We ran GGA-PBE on Li2Ni2IrSi [P-3m1] and found that its volume per atom is 11 Å3/atom.

We ran r2SCAN+rVV10 on BiB₃S₆ [No. 146] and found that its total magnetic moment per atom is 0.0 μB per atom.

When zinc blende CdSe [No. 216] is calculated with r²SCAN, the calculated VBM–CBM gap is 1.0 eV. Measurements on CdSe (F-43m) find a band gap of 1.7 eV (sphalerite, 300 K, direct).

When ThRu₂Si₂ [No. 139] is calculated with r²SCAN, the total magnetic moment per atom is 0.0 μB per atom.

We ran r²SCAN on K3(NO2)2I [C2/m] and found that its E_f is -1.1 eV atom⁻¹.

We ran r²SCAN on Ti₅Rh₉ [No. 2] and found that its volume per atom is 14 Å3/atom.

When CaBiO2Br [Cmcm] is calculated with r²SCAN, the E_f is -2.1 eV atom⁻¹.

We ran Boltzmann equation in PET-MAD, on a structure that the potential relaxed and DFT didn't on K₃Ca₂Sb₃ [No. 108] (temperature: 300) and found that its average κ_L at 300 K (MLIP, BTE) is 0.48 W/(m K), its phonon thermal conductivity in the direction of highest conductivity at 300 K from Boltzmann transport calculations with an ML potential is 0.55 W/(m K), its Boltzmann-transport lattice thermal conductivity κ_l along the poorest-conducting direction at 300 K from a machine-learned force field is 0.34 W/(m K), its highest-to-lowest directional ratio of lattice thermal conductivity κ_l at 300 K obtained by solving the BTE with a machine learning potential (MLP) is 1.59, its κ_L,avg (300 K, isotopically pure, BTE, MLIP) is 0.48 W/(m K) and its avg. phonon linewidth/frequency (300 K, BTE, ML potential) is 6.8 %.